First-principles data

crystal, case, functional, remark, result
a free-standing (100) film of 6 cation layers cut from tetragonal (P42/nmc) ZrO2, "indexed on a 3.6 × 3.6 × 5.2 Å cell, bare", r2SCAN on r2SCAN+rVV10 geometries, "not checked against measurements; the film left that phase as it relaxed, and what it became depends on the search", "surface excess energy per unit area relative to the parent crystal, averaged over both sides 1.268 J/m2; total energy relative to the bulk m-phase (P21/c) 573.4 meV per cation; abs. face-to-face vacuum-level offset 0.00 eV"
"slab model of the orthorhombic Pca21 HfO2 (001) surface (free-standing, 6 cation layers)", "polar c axis, 1×2 supercell, 1 OH⁻ adsorbed on the positive surface and as many H⁺ on the negative surface per 52 Å² cell", LDA on r2SCAN+rVV10 geometries, not checked against measurements; includes the effect of the field from its faces' net charge, "surface excess energy per unit area relative to the parent crystal and gaseous H2O at 0 K, averaged over both sides 1.747 J/m2; E_form from bulk monoclinic P21/c and free molecular H2O at 0 K 524.6 meV per cation"
"slab model of the orthorhombic Pca21 Hf0.5Zr0.5O2 (111) surface (free-standing, 8 cation layers)", "polar axis: c, ordering: alternate Hf and Zr planes, adsorbates: none", r2SCAN on r2SCAN+rVV10 geometries, not checked against measurements; includes the effect of the field from its faces' net charge, "surface excess energy per unit area relative to the parent crystal, averaged over both sides 1.500 J/m2; total energy relative to the bulk m-phase (P21/c) 320.2 meV per cation"